Simulation summary

Crystal & Symmetry & System & measured & Theory & Remark & Result \\
\hline
Ga2Al2P3Sb & R3m & - & - & LDA & - & lattice parameter a 3.949 Å; cell parameter along the c axis 38.83 Å \\
NbMoSe4 & P-6m2 & W-for-Mo substitution, 1 in 4 & - & SevenNet-l3i5 (machine-learned potential) & doubtful: it includes the strain energy of another functional's geometry & substitutional energy 0.36 eV \\
Ti2Ga(10-10) slab & P63/mmc & 15.5 Å film & - & PBEsol & - & D(E) averaged from about 0.2 eV below to about 0.2 eV above EF 1.421 states/eV per atom \\
AlGa3AsP3 & R3m & neutral antisite Ga on the P sublattice, 32-atom cell & - & r2SCAN & doubtful: the moment doesn't fit the electron count, so bands are partly filled on this k-mesh & total spin moment per cell 0.938 μB; maximum local spin moment 0.134 μB \\
RbO & Immm & - & - & HSE03 & - & computed electronic band gap 3.16 eV \\
Cd3HgZnTe5 & Cm & - & - & PBE & - & volume 35.0 Å^3/atom \\
pyrite-type OsS2(001) slab & - & 11.3 Å film & - & PBE & - & VBM depth below vacuum 4.93 eV \\
Ir2SbAsS2 & P21 & (001) surface, 17.7 Å film & - & LDA & doubtful: it includes the strain energy of another functional's geometry & E_surf 1.52 J/m^2 \\
Ge3Si3N8 & C2 & - & - & HSE06 & - & computed largest gap near EF 4.280 eV; computed HOMO-LUMO gap 4.280 eV \\
HgTe(10-10) slab & P3221 & 6.9 Å film & HgTe (F-43m): ionisation energy = 5.5 eV (photoelectric threshold) & PBE & - & VBM depth below vacuum 4.82 eV \\
In2Ga2Te3Se & - & two-dimensional structure & - & HSE06 & doubtful & VBM depth below vacuum 5.82 eV \\
ZrHf3O8 & C222 & - & - & LDA+U & - & me* 0.60 m_0 \\
AsPTe3 & - & neutral vacant Te site (next to 3 P) in a sheet, 30-atom cell & - & LDA & doubtful & electron affinity 4.11 eV \\
W2GeSi3(110) slab & P4mm & 6.9 Å film & - & PBE & doubtful & D(E) averaged from about 0.2 eV below to about 0.2 eV above EF 0.637 states/eV per atom \\
Al3PAs2 & I-4m2 & neutral Al-on-As antisite, 30-atom cell & - & PBE & - & total spin moment per cell 1.999 μB; maximum local spin moment 0.154 μB \\
CdMnTe2(11-20) slab & P3m1 & 9.0 Å film & - & r2SCAN & not the ground state & maximum local spin moment 4.433 μB \\